Simulation summary

Compound	Symmetry	Case	Functional	Remark	Result
monoclinic Ti3Te4	C2/m	-	r2SCAN	-	Wulff-averaged surface energy 0.349 J m⁻²; Wulff area fraction of the main facet family 55 %; Wulff shape flatness 2.32; elongation ratio of the Wulff shape 1.03; sphericity of the equilibrium crystal shape 0.77; energy of formation of a 5 nm nanocrystal -0.777 eV atom⁻¹
ScHfRu2	Fm-3m	(331) surface	r²SCAN+rVV10	-	E_vac − EF 3.9 eV
defect chalcopyrite ZnGa2Se4	I-4	neutral missing gallium atom (v_Ga), Ga-rich chemical potentials	r²SCAN+rVV10	-	formation enthalpy 3.6 eV
L12 Pt3Ag	Pm-3m	(111) surface	r2SCAN	-	C adsorption energy (r2SCAN) 1.509 eV; CH3 adsorption energy using the regularized-restored SCAN (r²SCAN) functional 0.45 eV; r²SCAN adsorption energy difference ΔE_C − ΔE_CH3 1.06 eV
monoclinic LuTa3O9(10-2)	P2_1/m	-	r2SCAN	-	ionisation energy 7.2 eV
orthorhombic Y3ReC3(111)	Cmcm	-	r²SCAN+rVV10	-	γ_surf 1.9 J m⁻²
Ti5B6	Cmmm	(010) surface	r²SCAN+rVV10	-	γ_surf 2.4 J m⁻²
monoclinic Mn3Ge5Br16	C2/m	-	HSE06	the magnetic order is undecided	maximum magnetic moment on an individual atom 4.57 Bohr magnetons; saturation magnetisation μ_0M_s 0.07 T; energy change from FM to the most stable non-FM ordering 0.0 meV per magnetic atom
LaIr3Ga2	P6/mmm	(30-31) surface	r2SCAN	-	γ_surf 1.7 J m⁻²
triclinic In32RhS31	P1	-	r2SCAN	-	ρ_calc 5.04 g/cm^3; formation energy with respect to competing phases 46 meV per atom; energy of cohesion 3.37 eV atom⁻¹
trigonal Ca24Co5CrO36	P-3	-	r²SCAN+U	-	mean atomic volume 12 Å3/atom
A15 Nb3Ge	Pm-3n	(221) surface	r2SCAN	-	E_vac − EF 3.8 eV
tetragonal YGa6	P4/nbm	-	r2SCAN	-	net magnetization 0.0 μ_B/atom
rhombohedral CaVO2	R-3m	-	r2SCAN	-	ρ_calc 4.46 g/cm^3; formation energy with respect to competing phases 36 meV per atom; energy of cohesion 5.83 eV atom⁻¹
orthorhombic NbMo	Cmmm	-	r2SCAN	-	E_form -0.1 eV atom⁻¹
orthorhombic TaCo2B4	Immm	-	r2SCAN	-	E_form -0.5 eV atom⁻¹
trigonal Cr5Si(11-20)	P-3m1	without spin polarization	PBEsol	-	γ_surf 3.1 J m⁻²
rhombohedral PbTi(BO3)2	R-3	-	r2SCAN	-	E_form -2.6 eV atom⁻¹
tetragonal Zr4AuIn3	P4/mmm	-	r2SCAN	-	mean atomic volume 21 Å3/atom
orthorhombic Sc2TiO5	Cmc2_1	-	HSE06	-	E_form -3.6 eV atom⁻¹
orthorhombic MgCuZn(110)	Imma	-	r2SCAN	-	E_vac − EF 4.0 eV
monoclinic Hf15OsGe16	Cm	without spin polarization	r2SCAN	-	calculated bandgap energy 0.0 eV
tetragonal RbCuO(110)	I4/mmm	-	the study of adsorption in HSE06+D4 (starting from r²SCAN's structures)	-	HSE06-D4 adsorption energy of CO -1.42 eV
CrSb2	C2/c	-	r2SCAN	-	E_form 0.1 eV atom⁻¹